Compound, Symmetry, Case, Functional, Remark, Result
Y₂PtGa₂, -, "(010)-oriented film, about 8 Å thick (on the ordered crystal's own axes), with Pb for the outermost Ga", HISS, -, computed energy gap 0.00 eV
La₃Ni₂N₃SbP, Cmcm, -, HSE03, -, average volume per atom 16.9 Å³ per atom
In5AlAs3Sb3, P3m1, "neutral Sb-on-As antisite (site 2 of 3), 36-atom cell, from the pure elements", PET-OMat-S (machine-learned potential), -, E_f 0.23 eV
BaPdAgZn, R3m, "(11-20) surface, 4.5 Å film", HSE06 hybrid DFT, -, computed energy gap 0.00 eV
V4GaSiN2, P-6m2, "In substituting for V (site 1 of 2), 1 in 16", rSCAN, doubtful: it includes the strain energy of another functional's geometry, ΔE_sub 4.34 eV
Cr₂FeGaN, P4/mmm, -, HSEsol, -, largest atomic spin magnetic moment 2.740 μ_B
V₂MoO₆, P4₂/mnm, "(001) face, 8.2 Å film", r2SCAN meta-GGA, -, vacuum work function 4.27 eV
Bi₂CN₁₇, P1, middle pair, r2SCAN+D3(BJ), doubtful: the reference from which the result counts may be unsound, pair association energy (negative favors association) -0.825 eV
Zr2Zn2GaAl, -, "(11-20) film, about 8 Å thick", r2SCAN meta-GGA, -, vacuum work function 4.47 eV
Sc3Ir2Co, Cmmm, "(010) surface, 20.1 Å film", r2SCAN meta-GGA, -, surface formation energy 2.02 J/m2
ZrTiPd, P4/nmm, "(100) face, 7.9 Å film", EAM (force field), -, surface formation energy 1.63 J/m2
Ta₃C₂, R-3c, -, DFT (PBEsol), -, N(E) within ~0.2 eV of EF 0.474 states/eV per atom
CrMnAs, P4/nmm, "Fe_Mn center, 1 in 8", r2SCAN meta-GGA, doubtful: it includes the strain energy of another functional's geometry, ΔE_sub 0.43 eV
Cu₂O (dicopper oxide), P4₃2₁2, "(101) face, 10.5 Å film", BEEF-vdW, doubtful: it includes the strain energy of another functional's geometry, surface formation energy 0.26 J/m2
La₂NiN₂, I4/mmm, "neutral V_Ni center, 25-atom cell", DFT-LDA, -, N(E) within ~0.4 eV of EF 0.383 states/eV per atom
Cs₆AgAuO₂, P-6m2, -, DFT (PBEsol), -, average volume per atom 37.2 Å³ per atom